Simulation summary

[DFT-r2SCAN] monoclinic YPb2SbO6 (C2/m, monoclinic), shear strain of +4.5% between the [001] and [010] directions: lowest optical phonon at the zone centre (negative if imaginary) = -51.41 cm⁻¹
[DFT-PBEsol] LaNiAs (I41md): lowest optical phonon at the zone centre (negative if imaginary) = 75.89 cm⁻¹
[DFT-PBEsol] orthorhombic InGa2AlSb4 (Amm2, orthorhombic): lowest optical phonon at the zone centre (negative if imaginary) = 32.53 cm⁻¹, mean lattice thermal conductivity at 300 K = 12.91 W/(m K), mean lattice thermal conductivity at 300 K with a single isotope of each element = 13.04 W/(m K)
[PET-OMAD-S (machine-learned potential)] rhombohedral In2Ga2PAs3 (R3m, rhombohedral), (10-10) in-plane biaxial strain of +3%, no out-of-plane cell relaxation: lowest optical phonon at the zone centre (negative if imaginary) = 38.13 cm⁻¹